We ran HSE06 on r²SCAN geometries on an O atom (of a hydroxyl; neighbours In at 2.12 Å (which has 5 O), Zn at 2.19 Å (5 O), In at 2.32 Å (5 O); H at 0.967 Å; 0.97 Å from the defect) at interstitial H (charge -1; as a hydroxyl; nearest metals Zn at 2.4 Å, In at 2.7 Å, Zn at 2.8 Å, In at 2.9 Å and In at 2.9 Å) in low-density amorphous InGaZnO<sub>4</sub> (5.24 g/cm³) (remark: such values missed their lab check; a learned potential made the glass; it may ionize in a larger cell; metals trap two of the electrons, and in HSE06 such forms are almost never as stable as charge +1) and found that its C_Q(¹⁷O) is -6.63 MHz and its η<sub>Q</sub> is 0.64.